Formula  Symmetry  System  Theory  Remark  Result
cubic BAs  #216  Ge incorporated on the As sublattice (Ge_{As}), defect charge -1, concentration 1e20 cm⁻³, carrier-phonon scattering not included  r2SCAN + T-matrix and Boltzmann transport  this method missed its lab check on dopants that give free carriers; the change in the bonds probably reaches beyond the atoms calculated  mean inverse phonon lifetime at 1.5 THz from the defect mass difference alone 0.00022 ns⁻¹; mean inverse phonon lifetime at 2 THz from the defect mass difference alone 0.00074 ns⁻¹; mean inverse phonon lifetime at 3 THz from the defect mass difference alone 0.0047 ns⁻¹; mean inverse phonon lifetime at 4 THz from the defect mass difference alone 0.027 ns⁻¹; mean inverse phonon lifetime at 6 THz from the defect mass difference alone 0.20 ns⁻¹; mean inverse phonon lifetime at 8 THz from the defect mass difference alone 0.27 ns⁻¹
AlSb  F-43m  Si on Sb's site, charge -1, no free-carrier scattering, 1e20 defects/cm³  r2SCAN + T-matrix and Boltzmann transport  this method missed its lab check on dopants that give free carriers  mean inverse phonon lifetime at 0.5 THz from the defect mass difference alone 0.038 ns⁻¹; mean inverse phonon lifetime at 1 THz from the defect mass difference alone 0.62 ns⁻¹; mean inverse phonon lifetime at 1.5 THz from the defect mass difference alone 3.9 ns⁻¹; mean inverse phonon lifetime at 2 THz from the defect mass difference alone 15 ns⁻¹; mean inverse phonon lifetime at 3 THz from the defect mass difference alone 76 ns⁻¹
α-Al2O3  R-3c  Mo on Al's site, neutral, 3 unpaired electrons, 1e20 defects/cm³  PBEsol (partly with r2SCAN force constants) + T-matrix and Boltzmann transport  the same calculation in r2SCAN missed its lab check; leaves out scattering by the defect's spin or reorientation  mean inverse phonon lifetime at 2 THz from the defect mass difference alone 0.68 ns⁻¹; mean inverse phonon lifetime at 3 THz from the defect mass difference alone 5.4 ns⁻¹; mean inverse phonon lifetime at 4 THz from the defect mass difference alone 38 ns⁻¹; mean inverse phonon lifetime at 6 THz from the defect mass difference alone 160 ns⁻¹; mean inverse phonon lifetime at 8 THz from the defect mass difference alone 75 ns⁻¹; mean inverse phonon lifetime at 12 THz from the defect mass difference alone 38 ns⁻¹
β-Ga₂O₃  #12  Ge incorporated on the Ga sublattice (Ge_{Ga}), tetrahedrally coordinated Ga site, charge state +1, free-carrier scattering neglected, defect concentration 1 × 10²⁰ cm⁻³  r2SCAN + T-matrix and Boltzmann transport  this method missed its lab check on dopants that give free carriers  mean inverse phonon lifetime at 1.5 THz from the defect mass difference alone 0.00076 ns⁻¹; mean inverse phonon lifetime at 2 THz from the defect mass difference alone 0.0030 ns⁻¹; mean inverse phonon lifetime at 3 THz from the defect mass difference alone 0.021 ns⁻¹; mean inverse phonon lifetime at 4 THz from the defect mass difference alone 0.15 ns⁻¹; mean inverse phonon lifetime at 6 THz from the defect mass difference alone 0.20 ns⁻¹
zincite (ZnO)  -  C incorporated on the Zn sublattice (C_{Zn}), off-centre C configuration, q = +2, n_def = 1 × 10^20 cm^-3, phonon–electron scattering omitted  HSE06 (partly with r2SCAN force constants) + T-matrix and Boltzmann transport  the same calculation in r2SCAN missed its lab check on dopants that give free carriers; the longest shear waves are probably too slow; rough, as an atom is too loosely held to be harmonic  mean inverse phonon lifetime at 0.5 THz from the defect mass difference alone 0.0070 ns⁻¹; mean inverse phonon lifetime at 1 THz from the defect mass difference alone 0.099 ns⁻¹
rutile SnO2  P42/mnm  Na on Sn's site, charge -3, no free-carrier scattering, 1e20 defects/cm³  HSE06 (partly with r2SCAN force constants) + T-matrix and Boltzmann transport  the same calculation in r2SCAN missed its lab check on dopants that give free carriers; the change in the bonds probably reaches beyond the atoms calculated  mean inverse phonon lifetime at 1.5 THz from the defect mass difference alone 0.45 ns⁻¹; mean inverse phonon lifetime at 2 THz from the defect mass difference alone 1.4 ns⁻¹; mean inverse phonon lifetime at 3 THz from the defect mass difference alone 7.8 ns⁻¹; mean inverse phonon lifetime at 4 THz from the defect mass difference alone 27 ns⁻¹; mean inverse phonon lifetime at 6 THz from the defect mass difference alone 60 ns⁻¹; mean inverse phonon lifetime at 8 THz from the defect mass difference alone 33 ns⁻¹
zinc blende Ge₀.₅Si₀.₅  #216  Se incorporated on the Ge sublattice (Se_{Ge}), ordered cell, defect charge +2, defect density 1e20 cm⁻³, scattering by free carriers not included  PBEsol (partly with r2SCAN force constants) + T-matrix and Boltzmann transport  the same calculation in r2SCAN missed its lab check on dopants that give free carriers; from a small supercell, whose images affect the defect strongly; the real, disordered material conducts heat much less well  mean inverse phonon lifetime at 0.5 THz from the defect mass difference alone 9.2e-05 ns⁻¹; mean inverse phonon lifetime at 1 THz from the defect mass difference alone 0.0017 ns⁻¹; mean inverse phonon lifetime at 1.5 THz from the defect mass difference alone 0.011 ns⁻¹; mean inverse phonon lifetime at 2 THz from the defect mass difference alone 0.067 ns⁻¹; mean inverse phonon lifetime at 3 THz from the defect mass difference alone 0.81 ns⁻¹; mean inverse phonon lifetime at 4 THz from the defect mass difference alone 0.71 ns⁻¹
cubic diamond (C)  -  substitutional Fe atom (Fe_{C}), neutral defects at 1e20 cm⁻³  r2SCAN + T-matrix and Boltzmann transport  this method missed its lab check  mean inverse phonon lifetime at 4 THz from the defect mass difference alone 0.71 ns⁻¹; mean inverse phonon lifetime at 6 THz from the defect mass difference alone 5.3 ns⁻¹; mean inverse phonon lifetime at 8 THz from the defect mass difference alone 33 ns⁻¹; mean inverse phonon lifetime at 12 THz from the defect mass difference alone 370 ns⁻¹; mean inverse phonon lifetime at 16 THz from the defect mass difference alone 90 ns⁻¹; mean inverse phonon lifetime at 24 THz from the defect mass difference alone 74 ns⁻¹
4H-silicon carbide  -  Mn replacing C, 4H, C(k) site, q = +2, 3 unpaired electrons, off-center Mn resembling an interstitial-vacancy pair, phonon-carrier scattering neglected, defect concentration 1×10²⁰ cm⁻³  r2SCAN + T-matrix and Boltzmann transport  this method missed its lab check on dopants that give free carriers; leaves out scattering by the defect's spin or reorientation  mean inverse phonon lifetime at 2 THz from the defect mass difference alone 0.18 ns⁻¹; mean inverse phonon lifetime at 3 THz from the defect mass difference alone 1.1 ns⁻¹; mean inverse phonon lifetime at 4 THz from the defect mass difference alone 4.5 ns⁻¹; mean inverse phonon lifetime at 6 THz from the defect mass difference alone 56 ns⁻¹; mean inverse phonon lifetime at 8 THz from the defect mass difference alone 120 ns⁻¹; mean inverse phonon lifetime at 12 THz from the defect mass difference alone 49 ns⁻¹
diamond cubic Si  #227  substitutional Cr atom (Cr_{Si}), defect conc. 1E20/cm³, zero charge, 2 unpaired e⁻  HSE06 (partly with r2SCAN force constants) + T-matrix and Boltzmann transport  the same calculation in r2SCAN missed its lab check; leaves out scattering by the defect's spin or reorientation; from a small supercell, whose images affect the defect strongly  mean inverse phonon lifetime at 1 THz from the defect mass difference alone 0.020 ns⁻¹; mean inverse phonon lifetime at 1.5 THz from the defect mass difference alone 0.11 ns⁻¹; mean inverse phonon lifetime at 2 THz from the defect mass difference alone 0.43 ns⁻¹; mean inverse phonon lifetime at 3 THz from the defect mass difference alone 5.3 ns⁻¹; mean inverse phonon lifetime at 4 THz from the defect mass difference alone 31 ns⁻¹; mean inverse phonon lifetime at 6 THz from the defect mass difference alone 20 ns⁻¹
ZnInGaO₄  #160  Ca incorporated on the Zn sublattice (Ca_{Zn}), ordered approximant, 1×10²⁶ neutral defects/m³  HSE06 (partly with r2SCAN force constants) + T-matrix and Boltzmann transport  the same calculation in r2SCAN missed its lab check; the real, disordered material conducts heat much less well  mean inverse phonon lifetime at 0.5 THz from the defect mass difference alone 0.00071 ns⁻¹; mean inverse phonon lifetime at 1 THz from the defect mass difference alone 0.012 ns⁻¹; mean inverse phonon lifetime at 1.5 THz from the defect mass difference alone 0.062 ns⁻¹; mean inverse phonon lifetime at 2 THz from the defect mass difference alone 0.22 ns⁻¹; mean inverse phonon lifetime at 3 THz from the defect mass difference alone 2.8 ns⁻¹; mean inverse phonon lifetime at 4 THz from the defect mass difference alone 10 ns⁻¹
bixbyite In₂O₃  -  N incorporated on the O sublattice (N_{O}), charge state q = 0, spin S = 1/2, defect density 1×10²⁰ cm⁻³  HSE06 (partly with r2SCAN force constants) + T-matrix and Boltzmann transport  the same calculation in r2SCAN missed its lab check; leaves out scattering by the defect's spin or reorientation  mean inverse phonon lifetime at 0.5 THz from the defect mass difference alone 4.3e-06 ns⁻¹; mean inverse phonon lifetime at 1 THz from the defect mass difference alone 6.5e-05 ns⁻¹; mean inverse phonon lifetime at 1.5 THz from the defect mass difference alone 0.00032 ns⁻¹; mean inverse phonon lifetime at 2 THz from the defect mass difference alone 0.00095 ns⁻¹; mean inverse phonon lifetime at 3 THz from the defect mass difference alone 0.0036 ns⁻¹; mean inverse phonon lifetime at 4 THz from the defect mass difference alone 0.0043 ns⁻¹